Simulation summary

r2SCAN meta-GGA gives orthorhombic Zr3SnO8 in Immm a transverse sound velocity v_t of the polycrystalline aggregate of 4.176 km s⁻¹ and a θ_D from elastic constants of 594.7 K.
GGA-PBEsol gives monoclinic YAuSe2 in C2/m a transverse sound velocity v_t of the polycrystalline aggregate of 1.063 km s⁻¹ and a θ_D from elastic constants of 116.5 K.
PET-OMAD-S (machine-learned potential) predicts that monoclinic Li6H5F in C2/m has a transverse sound velocity v_t of the polycrystalline aggregate of 6.192 km s⁻¹ and a θ_D from elastic constants of 1016 K.
PET-MAD-S 1.6 (machine-learned potential) predicts that monoclinic Na4GaI2Cl3 in Cm has a transverse sound velocity v_t of the polycrystalline aggregate of 1.858 km s⁻¹ and a θ_D from elastic constants of 204.2 K.
GGA-PBEsol gives triclinic Ir4Bi3SbP4 in P1 a transverse sound velocity v_t of the polycrystalline aggregate of 2.735 km s⁻¹ and a θ_D from elastic constants of 337.4 K.
PET-OMat-S (machine-learned potential) gives monoclinic YSc5Se3S3 in Cm a transverse sound velocity v_t of the polycrystalline aggregate of 3.385 km s⁻¹ and a θ_D from elastic constants of 413.5 K.
GGA-PBEsol gives tetragonal MnCo2FeN in P4/mmm a transverse sound velocity v_t of the polycrystalline aggregate of 3.949 km s⁻¹ and a θ_D from elastic constants of 607.3 K.
r2SCAN meta-GGA gives trigonal Ru3Zr2Si in P-3m1 a transverse sound velocity v_t of the polycrystalline aggregate of 3.349 km s⁻¹ and a θ_D from elastic constants of 444.9 K.
r2SCAN meta-GGA predicts that orthorhombic TaW in Cmme has a transverse sound velocity v_t of the polycrystalline aggregate of 2.316 km s⁻¹ and a θ_D from elastic constants of 301.4 K.
HSE06 hybrid DFT predicts that Pt2CuZn in Cmmm has a transverse sound velocity v_t of the polycrystalline aggregate of 2.059 km s⁻¹ and a θ_D from elastic constants of 286.3 K.
HSE06 hybrid DFT predicts that monoclinic Ba2BiSbO5 in P2_1 has a transverse sound velocity v_t of the polycrystalline aggregate of 1.802 km s⁻¹ and a θ_D from elastic constants of 226.2 K.
PET-OMAD-S (machine-learned potential) gives monoclinic Y2Ag2Se3S in Cm a transverse sound velocity v_t of the polycrystalline aggregate of 1.827 km s⁻¹ and a θ_D from elastic constants of 210.8 K.
GGA-PBEsol predicts that orthorhombic CGe2Si2 in Imm2 has a transverse sound velocity v_t of the polycrystalline aggregate of 3.926 km s⁻¹ and a θ_D from elastic constants of 507.3 K.
GGA-PBEsol gives MnTaGaC in P-3m1 a transverse sound velocity v_t of the polycrystalline aggregate of 3.290 km s⁻¹ and a θ_D from elastic constants of 468.3 K.
GGA-PBEsol gives monoclinic CdHg4Se2STe2 in Cm a transverse sound velocity v_t of the polycrystalline aggregate of 1.379 km s⁻¹ and a θ_D from elastic constants of 148.6 K.
GGA-PBEsol gives orthorhombic MgSnS3 in Pnma a transverse sound velocity v_t of the polycrystalline aggregate of 2.130 km s⁻¹ and a θ_D from elastic constants of 262.7 K.
PET-OMAD-S (machine-learned potential) predicts that tetragonal Ba2SrSnO in P4/mmm has a transverse sound velocity v_t of the polycrystalline aggregate of 2.473 km s⁻¹ and a θ_D from elastic constants of 261.2 K.
PET-OMAD-S (machine-learned potential) gives monoclinic SnGe5SiC in Pm a transverse sound velocity v_t of the polycrystalline aggregate of 2.847 km s⁻¹ and a θ_D from elastic constants of 344.8 K.
GGA-PBEsol predicts that orthorhombic Eu2Fe4AsP3 in Amm2 has a transverse sound velocity v_t of the polycrystalline aggregate of 3.259 km s⁻¹ and a θ_D from elastic constants of 436.7 K.
DFT-LDA gives orthorhombic PbGe3O8 in Cmmm a transverse sound velocity v_t of the polycrystalline aggregate of 3.704 km s⁻¹ and a θ_D from elastic constants of 567.4 K.
GGA-PBEsol gives MgCdPtO4 in Imma a transverse sound velocity v_t of the polycrystalline aggregate of 2.348 km s⁻¹ and a θ_D from elastic constants of 343.0 K.
PET-MAD-S 1.6 (machine-learned potential) gives AgAlTeSe in Pm a transverse sound velocity v_t of the polycrystalline aggregate of 1.653 km s⁻¹ and a θ_D from elastic constants of 182.8 K.
r2SCAN meta-GGA gives MnHgCl2 in C2/m a transverse sound velocity v_t of the polycrystalline aggregate of 1.160 km s⁻¹ and a θ_D from elastic constants of 128.0 K.
GGA-PBEsol predicts that monoclinic Sr2PbGe3Sb3As in Cm has a transverse sound velocity v_t of the polycrystalline aggregate of 2.027 km s⁻¹ and a θ_D from elastic constants of 220.2 K.